crystal  symmetry  functional  aggregate shear-wave velocity VS [km/s]  elastic-constant Debye temperature TD [K]
Cd₄Hg₂S₄TeSe  P1  PET-MAD-S 1.6 (machine-learned potential)  1.517  168.6
La₆P₄TeSe  C2/m  PET-OMat-S (machine-learned potential)  2.580  278.9
ScAgS₂  C2  PBEsol  2.267  284.9
Fe₆CoNi₂Si₃  Imm2  SevenNet-0 (machine-learned potential)  2.265  342.3
ZnCdHg₂SeTe₃  Pmm2  Stillinger-Weber (force field)  1.653  176.0
Cu₂CdSnS₂TeSe  P1  PBEsol  2.008  234.5
Ac₄AsPH₄Br₂  C2/m  PET-MAD-S 1.6 (machine-learned potential)  2.187  253.5
Pd₃Pt₃Cu₂  Immm  PET-OMat-S (machine-learned potential)  1.975  271.2
Zn₄TaNbN₆  C2  HSE06  2.986  430.6
Cu₃InRh₂O₆  C2/m  PBEsol  2.415  352.9
YSc₃C₂  R3̄m  PBEsol  3.156  395.9
In₅AlP₆  R3  PBEsol  2.742  313.9
BaSrSn₂N₄  I4̄  PBEsol+D3(BJ)-ATM  2.095  273.6
RbKAuBi  Ama2  HSE06  1.053  104.0
Ba₃SrAu₂O₄Br₂  Cm  PBEsol  1.547  176.7
Ba₄YLu₃O₁₀  C2  PBEsol  2.552  326.0
Ca2OBrI  C2/m  PBEsol  1.580  175.1
Ag2CuSnS4  Fmm2  r2SCAN  1.842  220.7
Cu2NiZrO4  P2/m  PBEsol  2.591  380.1
AlGa₃Sb₃As  Pm  SevenNet-l3i5 (machine-learned potential)  1.984  216.4
MoAl  Cmmm  PBEsol  3.522  475.8
SnZn3Se2Te2  Amm2  LDA  1.940  217.9
Mg4TaNbN6  C2  PBEsol  4.789  723.3
Na₂SnZrSe₂S₂  P2/m  SevenNet-l3i5 (machine-learned potential)  2.115  241.3
Sr₄PbTe₄Se  Cm  MACE-MPA-0 (machine-learned potential)  2.048  204.6
Sc₆In₄GaSn  I4/mmm  PET-MAD-S 1.6 (machine-learned potential)  2.501  296.7
Ba2Sr2SSe3  Pmmm  PET-MAD-S 1.6 (machine-learned potential)  2.471  254.3
Ta2TiCo9  P-3m1  EAM (force field)  2.627  378.5
Bi₂ScAlO₆  R3  PBEsol  2.771  399.2
Cu2InBS4  I-4  r2SCAN  2.928  376.0
AlPTeSe₃  P1  PBEsol  1.673  184.5
InGaS₂  P2₁/m  PBEsol  1.357  151.2